Computed values

Formula	Symmetry	Theory	Result
SrZrO3 (strontium zirconium trioxide)	No. 38	PBEsol	calculated band gap 3.45 eV
NaH (sodium hydride)	No. 225	r2SCAN	hole mass (harmonic mean over directions) 1.531 m_e